| formula | symmetry | system | method | remark | result |
|---|---|---|---|---|---|
| quartz (silica) | P3_221, no. 154 | cadmium incorporated on the silicon sublattice (Cd_Si), net spin 1 μB at charge -1 and 0 μB at charge -2 | r2SCAN meta-GGA | such values missed their lab check | emission bandwidth at 0 K for electron capture by a center of charge -1 0.54 eV; PL FWHM (0 K, hole capture, initial charge -2) 0.53 eV |
| wurtzite AlN | P63mc | Ni on Al's site, net spin 2 μB at charge -1 and 1 μB at charge -2 | HSE06 hybrid DFT | such values missed their lab check | PL FWHM (0 K, hole capture, initial charge -2) 0.52 eV |
| wurtzite GaN | P63mc | F on N's site next to a vacancy of Ga, net spin 1 μB at charge +2 and 2 μB at charge +1 | DD-r2SCAN | the spin is unsure; may be a broken-symmetry spin state; such values missed their lab check | emission bandwidth at 0 K for electron capture by a center of charge +2 0.32 eV |
| monoclinic hafnium oxide | - | carbon interstitial (C_i), net spin 1 μB at charge +1 and 0 μB at charge 0 | r2SCAN meta-GGA | the host also self-traps holes; such values missed their lab check | PL FWHM (0 K, hole capture, initial charge 0) 0.59 eV |
| diamond cubic silicon | - | tantalum interstitial (Ta_i), net spin 1 μB at charge 0 and 0 μB at charge -1 | r2SCAN meta-GGA | such values missed their lab check | PL FWHM (0 K, hole capture, initial charge -1) 0.10 eV |
| β-gallium oxide | C2/m, no. 12 | carbon incorporated on the oxygen sublattice (C_O), on the O site with 3 Ga neighbours at a mean 1.87 Å, net spin 0 μB at charge 0 and 1 μB at charge -1 | HSE06 hybrid DFT | one vibration describes it poorly; the host also self-traps holes; such values missed their lab check | PL FWHM (0 K, hole capture, initial charge -1) 0.42 eV |
| zinc-blende Si0.5Ge0.5 | F-43m, no. 216 | fluorine interstitial neighboring the silicon vacancy (F_i–V_Si), an ordered alloy, net spin 1 μB at charge 0 and 2 μB at charge -1 | r2SCAN meta-GGA | the same atoms are lower as another defect; the spin is unsure; such values missed their lab check | emission bandwidth at 0 K for electron capture by a center of charge 0 0.09 eV; PL FWHM (0 K, hole capture, initial charge -1) 0.06 eV |
| CuAu-I ordered InGaAs2 | P-4m2 | In on As's site, net spin 1 μB at charge +1 and 0 μB at charge 0 | DD-r2SCAN | such values missed their lab check | emission bandwidth at 0 K for electron capture by a center of charge +1 0.12 eV |
| ordered Hf0.5Zr0.5O2 | Pc, no. 7 | tungsten incorporated on the hafnium sublattice (W_Hf), net spin 1 μB at charge -3 and 0 μB at charge -4 | HSE06 hybrid DFT | the host also self-traps holes; such values missed their lab check | PL FWHM (0 K, hole capture, initial charge -4) 0.41 eV |
| 4H-silicon carbide | - | sulfur incorporated on the silicon sublattice (S_Si), on the quasi-cubic site of Si, net spin 1 μB at charge +1 and 0 μB at charge 0 | HISS | the same atoms are lower as another defect; such values missed their lab check | emission bandwidth at 0 K for electron capture by a center of charge +1 0.43 eV; PL FWHM (0 K, hole capture, initial charge 0) 0.45 eV |
| α-germanium | - | platinum substitutional (Pt_Ge), net spin 0 μB at charge 0 and 1 μB at charge -1 | HSE06 hybrid DFT | the spin is unsure; such values missed their lab check | emission bandwidth at 0 K for electron capture by a center of charge 0 0.06 eV |
| beta-silicon nitride | - | antimony incorporated on the nitrogen sublattice (Sb_N), on the N site with 3 Si neighbours at a mean 1.74 Å, net spin 0 μB at charge -2 and 1 μB at charge -3 | DD-r2SCAN | it has rearranged away from the named sites; one charge is never the lowest (negative U); such values missed their lab check | PL FWHM (0 K, hole capture, initial charge -3) 0.47 eV |
| bixbyite indium oxide | - | molybdenum incorporated on the indium sublattice (Mo_In), on the In site with 6 O neighbours at a mean 2.19 Å, net spin 0 μB at charge +3 and 1 μB at charge +2 | DD-r2SCAN | the host also self-traps holes; such values missed their lab check | PL FWHM (0 K, hole capture, initial charge +2) 0.49 eV |
| monoclinic ZrO2 | P21/c | Re on Zr's site, net spin 0 μB at charge +3 and 1 μB at charge +2 | DD-r2SCAN | such values missed their lab check | emission bandwidth at 0 K for electron capture by a center of charge +3 0.56 eV |
| zinc-blende GaAs | F-43m | Ti on Ga's site, net spin 1 μB at charge 0 and 2 μB at charge -1 | r2SCAN meta-GGA | one charge would lose its carrier to a band; such values missed their lab check | PL FWHM (0 K, hole capture, initial charge -1) 0.09 eV |
| sapphire (alumina) | - | phosphorus incorporated on the oxygen sublattice (P_O), net spin 0 μB at charge +3 and 1 μB at charge +2, in a metastable form at charge +3 | HSE06 hybrid DFT | it has rearranged away from the named sites; one charge is never the lowest (negative U); such values missed their lab check | emission bandwidth at 0 K for electron capture by a center of charge +3 0.76 eV |